Calculated properties

An O atom (bonded to 3 In and 1 Zn at 2.02 to 2.16 Å) in low-density amorphous InGaZnO4 (4.75 g/cm³) (melt-quench model no. 6, without defects) was studied in r2SCAN with semicore states (remark: such values missed their lab check; a learned potential made the glass; the sign means little, as η is near 1), where its nuclear quadrupole coupling constant C_Q of ¹⁷O equals 1.72 MHz.